Computed values

Within HSE, a Nb substitutional on Si in Si2CN4 (silicon carbodiimide nitride) in No. 41 (remark: less sure for a partly filled d or f shell; the carriers may be the host's own; a charge may not be stable; the host's gap may be too narrow; this method missed its lab check) is found to have a transition level above valence band (-1/-2) of 5.10 eV and a transition level below conduction band (-1/-2) of 0.69 eV. Within r²SCAN, a selenium–zinc divacancy in zincblende zinc(II) selenide in No. 216 (lowest-energy configuration for each charge state) (remark: one charge would lose its carrier to a band; not checked against measurements) is found to have a transition level above valence band (+1/0) of -0.08 eV, a pressure coefficient of the transition level's height above the valence band (+1/0) of -13 meV/GPa and a pressure coefficient of the transition level's depth below the conduction band (+1/0) of 79 meV/GPa. Within r2SCAN with HSE06 band edges, interstitial Cl in rhombohedral LaAlO3 in R-3c (remark: a lower state may be missing; not converged with the cell's size; r2SCAN misplaces the host's 4f levels; the host's gap may be too narrow; the carriers probably lie mostly on the host's atoms; the guest may have taken a host atom's site) is found to have a transition level above valence band (+1/-1) of 3.07 eV and a transition level below conduction band (+1/-1) of 2.25 eV. Within HSE, a Sc substitutional on Si neighboring a vanadium substitutional on Si in 4H-carborundum (kk configuration on Si sites, total magnetic moment 1 μ_B for q = -1 and 2 μ_B for q = -2) (remark: the pair isn't bound at some charges) is found to have a transition level above valence band (-1/-2) of 2.70 eV and a transition level below conduction band (-1/-2) of 0.44 eV. A La substitutional on Hf in HfO2 (hafnium dioxide) in No. 29 (spin magnetic moments of 2 and 1 μB in charge states +1 and 0, respectively, metastable in charge state 0) was studied in DD-r2SCAN (remark: the same atoms are lower as another defect; the host itself traps this carrier about as well), where its transition level above valence band (+1/0) equals 1.03 eV and its transition level below conduction band (+1/0) equals 5.85 eV. Within DD-RSH-CAM, Nb on La's site in cubic La2O3 in Ia-3 (on the 24d site with 6 O neighbours at a mean 2.45 Å) (remark: less sure for a partly filled d or f shell; r2SCAN misplaces the host's 4f levels; a charge may not be stable; the host's gap may be too wide) is found to have a transition level above valence band (+2/+1) of 4.81 eV, a transition level below conduction band (+2/+1) of 1.41 eV, a transition level above valence band (+1/0) of 4.94 eV and a transition level below conduction band (+1/0) of 1.28 eV. Substitutional Au neighboring a vanadium interstitial defect in diamond cubic elemental silicon (total magnetic moment 1 μB for q = +1 and 2 μB for q = 0) was studied in r²SCAN (remark: may be a broken-symmetry spin state; this method missed its lab check), where its transition level above valence band (+1/0) equals 0.12 eV and its transition level below conduction band (+1/0) equals 0.65 eV. Within DD-r2SCAN, a C substitutional on Si neighboring a Ga substitutional on Si in quartz (silicon dioxide) in No. 154 (lowest-energy configuration for each charge state) (remark: its two charges lie on unlike sites or axes; not checked against measurements) is found to have a transition level above valence band (0/-1) of 3.98 eV, a pressure coefficient of the transition level's height above the valence band (0/-1) of -111 meV/GPa and a pressure coefficient of the transition level's depth below the conduction band (0/-1) of 240 meV/GPa. Within r²SCAN, substitutional Bi neighboring substitutional Bi in diamond-cubic germanium in No. 227 (lowest-energy configuration for each charge state) (remark: the pair may not be bound) is found to have a transition level above valence band (+2/0) of 0.25 eV, a pressure coefficient of the transition level's height above the valence band (+2/0) of -12 meV/GPa and a pressure coefficient of the transition level's depth below the conduction band (+2/0) of 58 meV/GPa. Within DD-RSH-CAM, a W substitutional on Zn in Zn7MgSe8 in No. 216 (atomically ordered alloy, substitution at the 4b Wyckoff site, 4 neighbouring Se atoms, average site–Se distance 2.47 Å) (remark: spin-orbit coupling matters here, and is left out; less sure for a partly filled d or f shell) is found to have a transition level above valence band (+2/+1) of 1.50 eV, a transition level below conduction band (+2/+1) of 1.70 eV, a transition level above valence band (+1/0) of 2.16 eV, a transition level below conduction band (+1/0) of 1.04 eV, a transition level above valence band (0/-1) of 3.07 eV and a transition level below conduction band (0/-1) of 0.13 eV. Interstitial Ag in α-SnO in P4/nmm was studied in DD-RSH-CAM + a hydrogenic model with r2SCAN's band mass (remark: an unsure finite-size correction; a lower state may be missing; less sure for a partly filled d or f shell; the host's gap may be too wide; this method missed its lab check), where its transition level above valence band (+1/0) equals 0.55 eV. A N substitutional on O neighboring a missing Ga atom in beta-gallia in No. 12 (Ga site with 4 O neighbours at a mean 1.84 Å and O site with 3 Ga neighbours at a mean 1.87 Å, magnetic moment 0 μ_B at q = -2 and 1 μ_B at q = -3) was studied in HISS (remark: one charge is never the lowest (negative U); the pair isn't bound at some charges; this method missed its lab check), where its transition level above valence band (-2/-3) equals 3.45 eV and its transition level below conduction band (-2/-3) equals 1.94 eV. Within HISS, a C substitutional on O in MgO (magnesia) in No. 225 (total magnetic moment 0 μB for q = +4 and 1 μB for q = +3) (remark: it has rearranged away from the named sites; one charge is never the lowest (negative U); an unsure charge correction; this method missed its lab check) is found to have a transition level above valence band (+4/+3) of 2.77 eV and a transition level below conduction band (+4/+3) of 5.04 eV. A Si substitutional on Ga in AlGa7As8 in No. 216 (ordered compound, not a random alloy, Wyckoff site 4a, 4 × As at d_avg = 2.46 Å) was studied in HSE06 + a hydrogenic model with r2SCAN's band mass (remark: spin-orbit coupling matters here, and is left out; this method missed its lab check), where its transition level above valence band (+1/0) equals 1.48 eV and its transition level below conduction band (+1/0) equals 0.00 eV. Within r²SCAN, Ga on Hf's site next to Y on Zr's site in HfZrO4 in Pc (an ordered alloy, in its lowest form at each charge) (remark: the pair may not be bound; its two charges lie on unlike sites or axes; not checked against measurements) is found to have a transition level above valence band (0/-2) of 0.53 eV, a pressure coefficient of the transition level's height above the valence band (0/-2) of -6 meV/GPa and a pressure coefficient of the transition level's depth below the conduction band (0/-2) of 19 meV/GPa.